With PBEsol+SOC, we obtain for Ta2VMnCo2 [C2/m] a density of states within about 0.2 eV of the Fermi energy of 1.276 states/eV per atom, a maximum local spin moment of 1.146 Bohr magnetons and a max. abs. orbital moment on a single atom of 0.033 Bohr magnetons.
With HSE03, we obtain for CaCu2GeTe4 [I-42m, no. 121] (biaxial ε_∥ = -0.8%, (100) plane) a mean atomic volume of 30.6 Å3/atom.
Calculations on cubic perovskite CsMgCl3 [Pm-3m] with HSE06 yield a mean atomic volume of 26.3 Å3/atom.
With GGA-PBEsol, we obtain for ordered MgS0.8Te0.2 [I-4m2, no. 119] (biaxial ε_∥ = +1.5%, (001) plane) a lowest optical-branch frequency at the BZ center (negative for an imaginary mode) of 50.07 cm^-1.
With PET-OMAD-S+D3(BJ) (machine-learned potential), we obtain for ordered In0.8Ga0.2As [Imm2, no. 44] a lowest optical-branch frequency at the BZ center (negative for an imaginary mode) of 42.53 cm^-1, an average lattice thermal conductivity at room temperature of 11.13 W/m·K and an isotropic average of the lattice thermal conductivity tensor at room temperature in the absence of isotopic disorder of 11.15 W/m·K.
With HSE06, we obtain for BaInLaZn3 [P3m1, no. 156] a density of states within about 0.2 eV of the Fermi energy of 0.546 states/eV per atom.
With GGA-PBEsol, we obtain for CN5Zr6 [R32, no. 155] an E_form of -1.32 eV/atom.
Experiment gives AgAlTe2 (I-42d) a band gap of 2.27 eV. With HSE06, we obtain for AgAlTe2 [P-4m2] a calculated band gap of 1.43 eV.
Calculations on ordered Cd0.25Hg0.75S [P-43m, no. 215] with LDA (remark: doubtful: it includes the strain energy of another functional's geometry) yield an energy relative to the composition-weighted average of CdS and HgS in their F-43m forms of 2.282 meV per atom.
With rVV10, we obtain for Mo2S4Te2W [Cm, no. 8] (uniaxially strained by -1% along [010]) a length of lattice vector a of 13.44 Å, a b-axis length of 3.305 Å, a lattice constant c of 10.29 Å, a mass density of 6.636 g/cm³, an average nearest-neighbour interatomic distance of 2.503 Å and a d_min(S–first shell) of 2.420 Å.
Calculations on ordered Sn2ZnS1.5Se1.5 [P3m1, no. 156] with HSE06 yield a CBM effective mass of 0.94 m_0.
Calculations on ScTiAg4Al2 [P4/mmm] with GGA-PBEsol (remark: without LO-TO splitting) yield a highest optical phonon frequency at Γ of 268 cm^-1.